DFT results

DFT (LDA) predicts that Ir_S (site 2 of 3) in monoclinic TiS3 (P2_1/m) (substituted fraction x = 1/24) (remark: doubtful: the moment doesn't fit the electron count, so bands are partly filled on this k-mesh) has a net spin magnetic moment per cell of 0.621 μ_B and a largest on-site spin moment of 0.252 μ_B.
rev-vdW-DF2 predicts that K_Bi in α-BiFeO3 (substituted fraction x = 1/8) has a net spin magnetic moment per cell of 1.999 μ_B and a largest on-site spin moment of 3.575 μ_B.